Q: What does transition-state theory on ωB97M-V//r²SCAN+rVV10 give for the reaction SiHCl3(g) → SiHCl2* + Cl* (dissociative adsorption) at the two atoms of one dimer (bare Si and bare Si) on otherwise H-terminated Si0.5Ge0.5(001)-(2×1), coherently strained to Si (−2.0% strain) (periodic surface cell, 2.36 nm²) (remark: r2SCAN+rVV10 missed its lab check on barriers; one random arrangement of the alloy)?
A: The lg(k/s⁻¹), adsorbed state → TS, at 800 °C is 10.5 and the lg(k/s⁻¹), adsorbed state → TS, at 1000 °C is 10.7.

Task: estimate the transition-state theory on r²SCAN+rVV10 result for the reaction GeH3CH3(g) → GeH2CH3* + H* (dissociative adsorption) at neighbouring atoms of two dimers in one row (bare Si and bare Si) on clean Si(001)-2×1 (2.36 nm² cell) (remark: this method missed its lab check on barriers).
Answer: lg(k/s⁻¹), adsorbed state → TS, at 800 °C 10.9 and lg(k/s⁻¹), adsorbed state → TS, at 1000 °C 11.1

Q: What does transition-state theory on rev-vdW-DF2//r²SCAN+rVV10 give for the reaction O-SiH2I* + H2O → O-SiH2(OH)* + HI (co-reactant's ligand exchange; following O-H* + SiH2I2 → O-SiH2I* + HI; the grafted Si is bonded to one O of the surface) on amorphous InGaZnO4 with 6.9 OH/nm² (periodic surface cell, 1.16 nm²) (remark: r2SCAN+rVV10 missed its lab check on barriers; a higher saddle may lie on the way; a lower path may exist; one patch of a glass that a learned potential made; the products lie above the transition state)?
A: The common logarithm of the rate constant in s⁻¹ for going from an intermediate over the barrier at 400 °C is 7.0.

Task: estimate the transition-state theory on r²SCAN+rVV10 result for the etch step (*O)Si(CH3)3 + HF(g) + NH3(g) → (*O)SiF(CH3)2 + CH4(g) + NH3(g) (HF replacing CH3, with NH3 as the proton's relay) on methyl-capped low-cristobalite SiO2(101) with 2.4 trimethylsiloxyl groups and 2.4 OH per nm² (1.63 nm^2 surface supercell) (remark: this method missed its lab check on barriers; a higher saddle may lie on the way).
Answer: log10 of the rate coefficient in s⁻¹ for crossing the activation barrier from the adsorbed state, 25 °C -22.9, log10 of the rate coefficient in s⁻¹ for crossing the activation barrier from the adsorbed state, 250 °C -7.6 and log10 of the rate coefficient in s⁻¹ for crossing the activation barrier from the adsorbed state, 600 °C 0.5

Task: estimate the transition-state theory on HSE06-D3(BJ)//r²SCAN+rVV10 result for the reaction Mo(CO)6 → Mo(CO)5* + CO (neutral ligand's displacement) on β-Si3N4(0001) with mixed NH2 (6.0 per nm²) and NH (6.0 per nm²) termination (periodic surface cell, 1.50 nm²) (remark: not checked against measurements).
Answer: lg(k/s⁻¹), adsorbed state → TS, at 300 °C 0.6 and lg(k/s⁻¹), adsorbed state → TS, at 400 °C 2.4

Q: What does transition-state theory on r²SCAN+rVV10 give for the reaction Ge2H6(g) → GeH3* + GeH3* (dissociative adsorption; GeH3 goes to the Si atom and GeH3 to the As atom) at the two atoms of one dimer (bare Si and bare As) on H-terminated Si(001)-(2×1) except at the reaction site (periodic surface cell, 2.36 nm²) (remark: this method missed its lab check on barriers)?
A: The lg(k/s⁻¹), adsorbed state → TS, at 800 °C is 10.0 and the lg(k/s⁻¹), adsorbed state → TS, at 1000 °C is 10.4.

Q: What does transition-state theory on rev-vdW-DF2//r²SCAN+rVV10 give for the reaction Si4H10(g) → Si2H5* + Si2H5* (dissociative adsorption) at two bonded surface atoms (bare Ge and bare Ge) on Ge(110) with H termination away from the reaction site (periodic surface cell, 1.36 nm²) (remark: r2SCAN+rVV10 missed its lab check on barriers)?
A: The lg(k/s⁻¹), adsorbed state → TS, at 300 °C is 5.1, the lg(k/s⁻¹), adsorbed state → TS, at 400 °C is 6.2 and the lg(k/s⁻¹), adsorbed state → TS, at 500 °C is 7.0.

Q: What does transition-state theory on RPBE//r²SCAN+rVV10 give for the reaction AlCl3(g) → AlCl2* + Cl* (dissociative adsorption; AlCl2 goes to the N atom and Cl to the Al atom) at two bonded surface atoms (bare Al and bare N) on clean AlN(10-10) surface (periodic surface cell, 1.23 nm²) (remark: r2SCAN+rVV10 missed its lab check on barriers)?
A: The lg(k/s⁻¹), adsorbed state → TS, at 1100 °C is 12.2, the lg(k/s⁻¹), adsorbed state → TS, at 1350 °C is 12.2 and the lg(k/s⁻¹), adsorbed state → TS, at 1600 °C is 12.3.

Q: What does transition-state theory on r²SCAN+rVV10 give for the reaction Cl* + H* → HCl(g) (recombinative desorption) at the two atoms of one dimer (Si-Cl and Si-H) on otherwise hydrogen-terminated silicon (001)-(2×1) with one antimony atom in the nearest equivalent top site not bonded to the reaction site (H-free Sb, 2.36 nm² cell) (remark: this method missed its lab check on barriers; the products lie above the transition state; the saddle may be that of another motion)?
A: The common logarithm of the reaction rate constant over the barrier (s⁻¹) at T = 400 °C is -6.3, the common logarithm of the reaction rate constant over the barrier (s⁻¹) at T = 600 °C is -1.4, the common logarithm of the reaction rate constant over the barrier (s⁻¹) at T = 800 °C is 1.6 and the common logarithm of the reaction rate constant over the barrier (s⁻¹) at T = 1000 °C is 3.7.

Q: What does transition-state theory on HSE06-D3(BJ)//r²SCAN+rVV10 give for the etch step *HfF4 + *O + HF(g) + HF(g) → *HfF4-F + *O-H + HF(g) (HF splitting its H-F bond over HfF4 and O, with a second HF as the proton's relay) on m-HfO2(-111) fluorinated to 18.3 F per nm² (initial bond lengths at one Hf site: Hf–O 1.96, 1.98, 2.22 Å, Hf–F 2.01, 2.05, 2.14, 2.34 Å, cell area 1.31 nm²) (remark: not checked against measurements; the products lie above the transition state; the surface is metastable, as it has a lower form)?
A: The log10 of the rate coefficient in s⁻¹ for crossing the activation barrier from the adsorbed state, 25 °C is -10.6, the log10 of the rate coefficient in s⁻¹ for crossing the activation barrier from the adsorbed state, 250 °C is -0.8 and the log10 of the rate coefficient in s⁻¹ for crossing the activation barrier from the adsorbed state, 600 °C is 4.4.

Task: estimate the transition-state theory on ωB97M-V//r²SCAN+rVV10 result for the reaction Si2H6(g) → SiH3* + SiH3* (dissociative adsorption; SiH3 goes to the Si atom and SiH3 to the C atom) at the two atoms of one dimer (bare Si and bare C) on H-terminated Si(001)-(2×1) except at the reaction site (periodic surface cell, 2.36 nm²) (remark: r2SCAN+rVV10 missed its lab check on barriers).
Answer: lg(k/s⁻¹), adsorbed state → TS, at 800 °C 9.2 and lg(k/s⁻¹), adsorbed state → TS, at 1000 °C 9.6

Task: estimate the transition-state theory on RPBE//r²SCAN+rVV10 result for the reaction N (adatom) + Si (top layer) → N (top layer) + Si (adatom) (an adatom's exchange into the top layer) on clean Si(001)-2×1 (2.36 nm² cell) (remark: not checked against measurements; a bare dimer is flat rather than buckled in some state; its electronic state is in doubt).
Answer: common logarithm of the reaction rate constant over the barrier (s⁻¹) at T = 400 °C 6.3, common logarithm of the reaction rate constant over the barrier (s⁻¹) at T = 600 °C 7.9, common logarithm of the reaction rate constant over the barrier (s⁻¹) at T = 800 °C 8.8 and common logarithm of the reaction rate constant over the barrier (s⁻¹) at T = 1000 °C 9.5